formula & space group & system & method & calculated bandgap [eV] & expt. \\
\hline
SnGeO4 & P21/c & -0.5% biaxial strain in the (001) plane & HSE06@PBE & 2.9 & - \\
MgZn5S6 & P3m1 & - & PBE & 2.1 & - \\
α-GeTe & - & -1% biaxial strain in the (11-20) plane & GLLB-SC & 0.5 & unstrained GeTe (R3m): optical gap 0.5 eV \\
Ta2O4S & C2/m & at 6 GPa & mBJ & 0.8 & - \\
α-quartz SiO2 & - & - & LDA & 5.8 & band gap 9.0 eV (quartz, approximate) \\
AlBAs2 & - & isolated sheet & HSE06@PBE & 2.2 & - \\
Mg3Be3Zn2S8 & C2/m & at 2 GPa & HSE06@PBE & 2.0 & - \\
Sc2Ge3S6 & R3m & - & r2SCAN+rVV10 & 0.0 & - \\
K4BePAs & R3m & +1.12% shear strain between [1-100] and [0001] & PBE+D3(BJ) & 0.8 & - \\
Hf2Zr2C3N & R3m & -0.75% uniaxial strain along [0001] & r2SCAN & 0.0 & - \\
Pb3Ti2SnO9 & Cm & - & PBE & 2.2 & - \\
TiNbNi4Al2 & R-3m & on the lattice of TiNbRu4Al2 & PBE & 0.0 & - \\
BaFe2PbO6 & P4/mmm & on the lattice of SrFe2PbO6 & PBEsol & 0.0 & - \\
Ni8Ge3Si & Imm2 & at 3 GPa & PBEsol & 0.0 & - \\
InGaAl2N4 & I-4 & -2.4% uniaxial strain along [100] & PBEsol & 2.3 & - \\
Cd4Pb2S3Se3 & P3m1 & - & LDA & 0.8 & - \\